Simulation summary

When WTh3N6 [Cmc21] is calculated with r2SCAN + spin-orbit coupling, the band gap E_g including spin-orbit coupling (r2SCAN) is 2.52 eV. When Be2BO3I [R-3c] is calculated with r2SCAN + spin-orbit coupling, the band gap E_g including spin-orbit coupling (r2SCAN) is 4.08 eV. We ran r2SCAN + spin-orbit coupling on AgY3GeS7 [P63] and found that its band gap E_g including spin-orbit coupling (r2SCAN) is 2.33 eV. When ZnH4C4O4 [C2/c] is calculated with r2SCAN + spin-orbit coupling, the band gap E_g including spin-orbit coupling (r2SCAN) is 5.50 eV. When Li3VO4·6H2O [R3] is calculated with r2SCAN + spin-orbit coupling, the band gap E_g including spin-orbit coupling (r2SCAN) is 4.52 eV. We ran r2SCAN + spin-orbit coupling on GaSF [Pnnm] and found that its band gap E_g including spin-orbit coupling (r2SCAN) is 3.64 eV. We ran r2SCAN + spin-orbit coupling on FrIn3Br8 [P-3m1] and found that its band gap E_g including spin-orbit coupling (r2SCAN) is 2.24 eV. We ran r2SCAN + spin-orbit coupling on Bi3AgSe5 [C2/m] and found that its band gap E_g including spin-orbit coupling (r2SCAN) is 0.13 eV. When Sn3In2Br8 [C2/m] is calculated with r2SCAN + spin-orbit coupling, the band gap E_g including spin-orbit coupling (r2SCAN) is 1.80 eV. We ran r2SCAN + spin-orbit coupling on C8H14Cl2Cu2N4S2 [P21/c] and found that its band gap E_g including spin-orbit coupling (r2SCAN) is 1.51 eV. We ran r2SCAN + spin-orbit coupling on ordered Mg0.5Zn0.5Te [P3m1] and found that its band gap E_g including spin-orbit coupling (r2SCAN) is 1.60 eV. When SrBi2SnO6 [R3] is calculated with r2SCAN + spin-orbit coupling, the band gap E_g including spin-orbit coupling (r2SCAN) is 2.82 eV.